Calculated properties

compound & system & theory & remark & electron barrier with polarization pointing away from the electrode minus that with it pointing toward the electrode [eV] \\
\hline
short-circuited IrAl(110)/ZrO₂(001)/IrAl(110) capacitor with a ferroelectric Pca2_1 film & 8 cation layers, mismatch taken up by straining the CsCl-type IrAl, abrupt interfaces, no domain walls, P = 0 taken at cubic fluorite & TASK on r²SCAN+rVV10 geometries & the same calculation in r2SCAN+rVV10 missed its lab check; sensitive to the k-mesh; includes any change in the interface's bonding & -0.14 \\
TiC/o-Hf₀.₅Zr₀.₅O₂/TiC stack in short circuit ((001)-oriented Pca2_1 film, C-terminated (111) electrodes) & 8 cation planes thick, ordered alloy, rock-salt TiC strained to fit the film, single domain, polarization counted from cubic fluorite & PBEsol with a finer k-mesh on r²SCAN+rVV10 geometries & the same calculation in r2SCAN+rVV10 missed its lab check; an electrode reconstructed; an interface reacted; includes any change in the interface's bonding & -0.20 \\
wurtzite Al₀.₆₇Sc₀.₃₃N(0001) capacitor with short-circuited Al(111) electrodes & single-domain ordered-alloy slab with 8 cation planes, minority cations forming zigzag chains, fcc aluminum strained to fit the slab, atomically abrupt interfaces & RPBE on r²SCAN+rVV10 geometries & the same calculation in r2SCAN+rVV10 missed its lab check; an electrode reconstructed; includes any change in the interface's bonding & -0.14 \\
ferroelectric Pca2_1 Hf₀.₅Zr₀.₅O₂(111) film sandwiched between Ru(0001) electrodes under short-circuit conditions & 6 cation planes thick, ordered alloy, hcp Ru strained to fit the film, abrupt single-domain model, polarization counted from cubic fluorite, with 1/2 F added for each outermost cation at its top interface, at the bottom electrode & PBEsol with a finer k-mesh on r²SCAN+rVV10 geometries & the same calculation in r2SCAN+rVV10 missed its lab check; includes any change in the interface's bonding & -0.16 \\
P4mm BaTiO₃(001) ferroelectric capacitor with RuO₂-terminated SrRuO₃(001) top and bottom electrodes in short circuit & 17 cation planes thick, ending in BaO, cubic perovskite SrRuO3 strained to fit the film, abrupt single-domain model, with Pb in place of all the outermost cations at its top interface, at the bottom electrode & PBEsol with a finer k-mesh on r²SCAN+rVV10 geometries & the same calculation in r2SCAN+rVV10 missed its lab check; sensitive to spin; a band edge may be pinned at the Fermi level; a band edge is near the Fermi level in r2SCAN+rVV10, so carriers may spill into the film; includes any change in the interface's bonding & 0.75 \\
Pca2_1 HfO₂(111) ferroelectric capacitor with V-terminated VN(111) electrodes under short-circuit boundary conditions & NaCl-type VN strained onto a film of 6 cation planes, sharp-interface monodomain model, polarization relative to the cubic CaF₂-type structure & PBEsol with a finer k-mesh on r²SCAN+rVV10 geometries & the same calculation in r2SCAN+rVV10 missed its lab check; the electrode is strained by up to 7.3%; an electrode reconstructed; includes any change in the interface's bonding & -0.15 \\
shorted TiC/KNbO₃/TiC ferroelectric capacitor (tetragonal P4mm film, all layers (001)-oriented) & 16 cation planes thick, ending in NbO2 below and KO above, rock-salt TiC strained to fit the film, abrupt single-domain model, at the top electrode & PBEsol with a finer k-mesh on r²SCAN+rVV10 geometries & the same calculation in r2SCAN+rVV10 missed its lab check; the electrode is strained by up to 8.1%; sensitive to the k-mesh; carriers spilled into the film in r2SCAN+rVV10, so barriers and fields reflect a pinned band edge, not the interface; includes any change in the interface's bonding & 0.53 \\
ferroelectric Pca2_1 Hf₀.₅Zr₀.₅O₂(111) film sandwiched between Co(0001) electrodes under short-circuit conditions & 6 cation layers, ordered alloy, hcp Co strained to match the film, abrupt interfaces, single domain, polarization referenced to cubic fluorite & LDA on r²SCAN+rVV10 geometries & the same calculation in r2SCAN+rVV10 missed its lab check; includes any change in the interface's bonding & 0.02 \\
wurtzite ZnO(0001) capacitor with short-circuited Pd(111) electrodes & film thickness 8 cation planes, face-centered cubic palladium strained in-plane to match the film, atomically sharp interfaces, single-domain state & PBEsol on r²SCAN+rVV10 geometries & the same calculation in r2SCAN+rVV10 missed its lab check; sensitive to spin; a band edge is near the Fermi level in r2SCAN+rVV10, so carriers may spill into the film; includes any change in the interface's bonding & -0.15 \\
ferroelectric Pca2_1 Hf₀.₅Zr₀.₅O₂(001) film sandwiched between Ta(110) electrodes under short-circuit conditions & MFM stack with abrupt interfaces, single-domain ordered-alloy FE of 8 cation layers, BCC tantalum strained to the FE lattice, P counted from nonpolar cubic fluorite & PBEsol with a finer k-mesh on r²SCAN+rVV10 geometries & the same calculation in r2SCAN+rVV10 missed its lab check; includes any change in the interface's bonding & -0.31 \\
a shorted capacitor of tetragonal (P4mm) PbTiO3 (001) between RuO2-ended SrRuO3(001) electrodes & 17 cation planes thick, ending in PbO, cubic perovskite SrRuO3 strained to fit the film, abrupt single-domain model, with Sr in place of all the outermost cations at its top interface, at the bottom electrode & PBEsol on r²SCAN+rVV10 geometries & the same calculation in r2SCAN+rVV10 missed its lab check; carriers spilled into the film in r2SCAN+rVV10, so barriers and fields reflect a pinned band edge, not the interface; sensitive to spin; a band edge is near the Fermi level in r2SCAN+rVV10, so carriers may spill into the film; includes any change in the interface's bonding & 0.90 \\
a shorted capacitor of wurtzite AlN (0001) between Ti-ended TiN(111) electrodes & 6 cation planes thick, rock-salt TiN strained to fit the film, abrupt single-domain model & TASK on r²SCAN+rVV10 geometries & the same calculation in r2SCAN+rVV10 missed its lab check; the film is so thin that its interfaces distort its middle; sensitive to spin; includes any change in the interface's bonding & -0.45 \\
ferroelectric Pca2_1 Hf₀.₅Zr₀.₅O₂(001) film sandwiched between W(110) electrodes under short-circuit conditions & 8 cation planes thick, ordered alloy, bcc W strained to fit the film, abrupt single-domain model, polarization counted from cubic fluorite, with Nb in place of all the outermost cations and 1/2 O added for each outermost cation at its top interface, at the bottom electrode & RPBE on r²SCAN+rVV10 geometries & the same calculation in r2SCAN+rVV10 missed its lab check; includes any change in the interface's bonding & -0.33 \\
hexagonal wurtzite GaN(0001) slab between the Si-terminated (111) surfaces of two NiSi₂ electrodes shorted together & 8-cation-layer film, CaF2-type NiSi₂ strained to the film lattice, abrupt monodomain model & LDA on r²SCAN+rVV10 geometries & the same calculation in r2SCAN+rVV10 missed its lab check; carriers spilled into the film in r2SCAN+rVV10, so barriers and fields reflect a pinned band edge, not the interface; includes any change in the interface's bonding & -0.98 \\
ferroelectric Pca2_1 Hf₀.₅Zr₀.₅O₂(001) film sandwiched between Ag(111) electrodes under short-circuit conditions & 8 cation layers thick, ordered alloy, fcc Ag strained to match the film, abrupt interfaces, single domain, polarization relative to cubic fluorite & TASK on r²SCAN+rVV10 geometries & the same calculation in r2SCAN+rVV10 missed its lab check; includes any change in the interface's bonding & -0.27 \\
hexagonal wurtzite Al₀.₆₇Sc₀.₃₃N(0001) slab between the Ti-terminated (111) surfaces of two TiN electrodes shorted together & 8 cation planes thick, ordered alloy with zigzag chains of the rarer cation, rock-salt TiN strained to fit the film, abrupt single-domain model, with 1/3 N removed for each outermost cation at its top interface, at the top electrode & PBEsol on r²SCAN+rVV10 geometries & the same calculation in r2SCAN+rVV10 missed its lab check; the electrode is strained by up to 5.6%; a band edge may be pinned at the Fermi level; includes any change in the interface's bonding & -0.13 \\